- permingeatite (Cu3SbSe4), biaxially strained by -2.25% in the (110) plane: HSE06 DOS near E_F (about ±0.2 eV) 0.065 states/eV per atom